DFT results

Within HSE06, Te-vacancy-assisted migration of Te-site P in zinc-blende CdTe (#216) (path: the lowest for long-range travel, charge +1) (remark: not checked against measurements) is found to have a lowest principal value of the migration dipole tensor, P_saddle − ⟨P_ground⟩ with the ground state averaged over its orientations (positive when it dilates the lattice) of -10.5 eV, an intermediate principal value of the saddle-point elastic dipole tensor relative to the orientation-averaged ground state (positive = expansive) of -9.0 eV and a maximum eigenvalue of the elastic dipole difference P_saddle − ⟨P_gs⟩, with ⟨ ⟩ the average over orientations (positive = expansive) of -0.8 eV.

Y-vacancy-assisted migration of Y-site Ca in cubic Y2O3 (path: the lowest for long-range travel, charge -4) was studied in HSE06 (remark: the pair may not be bound; a rival form or path lies close; not checked against measurements), where its lowest principal value of the migration dipole tensor, P_saddle − ⟨P_ground⟩ with the ground state averaged over its orientations (positive when it dilates the lattice) equals -8.4 eV, its intermediate principal value of the saddle-point elastic dipole tensor relative to the orientation-averaged ground state (positive = expansive) equals 0.7 eV and its maximum eigenvalue of the elastic dipole difference P_saddle − ⟨P_gs⟩, with ⟨ ⟩ the average over orientations (positive = expansive) equals 5.2 eV.

Within HSE06, diffusion of interstitial Pt in θ-Al2O3 (#12) (path: the lowest for long-range travel along one line, charge 0) (remark: not checked against measurements) is found to have a lowest principal value of the migration dipole tensor, P_saddle − ⟨P_ground⟩ with the ground state averaged over its orientations (positive when it dilates the lattice) of -2.0 eV, an intermediate principal value of the saddle-point elastic dipole tensor relative to the orientation-averaged ground state (positive = expansive) of 0.2 eV and a maximum eigenvalue of the elastic dipole difference P_saddle − ⟨P_gs⟩, with ⟨ ⟩ the average over orientations (positive = expansive) of 9.1 eV.

Within PBEsol, diffusion of interstitial Ag in rhombohedral LaAlO3 (#167) (path: the lowest for long-range travel, charge +2) (remark: rough, as the host's stress is far from linear; the supercell may bias an open shell's anisotropy; depends on the cell's size; not checked against measurements) is found to have a lowest principal value of the migration dipole tensor, P_saddle − ⟨P_ground⟩ with the ground state averaged over its orientations (positive when it dilates the lattice) of -1.2 eV, an intermediate principal value of the saddle-point elastic dipole tensor relative to the orientation-averaged ground state (positive = expansive) of 5.4 eV and a maximum eigenvalue of the elastic dipole difference P_saddle − ⟨P_gs⟩, with ⟨ ⟩ the average over orientations (positive = expansive) of 11.4 eV.